Al5N2P2As [R3m], uniaxial strain ∥ [1-100]: -3% / r²SCAN (remark: without LO-TO splitting) / highest Γ-point phonon frequency: 726 cm^-1
LaHfPd2Ga2 [P-3m1] / GGA-PBEsol / calculated energy band gap: 0.00 eV
CaTlSbBr6 [P312] / r²SCAN / one-third of the trace of the high-frequency dielectric tensor: 3.889 / mean long-wavelength refractive index: 1.972
Hf2AlN MAX phase / PET-OMat-S (machine-learned potential) / second-order elastic constant C44: 106.1 GPa / ν (Hill average): 0.234 / speed of sound (longitudinal, polycrystalline): 5.199 km s⁻¹ / speed of sound (shear waves, polycrystal): 3.065 km s⁻¹ / ΘD (elastic): 402.6 K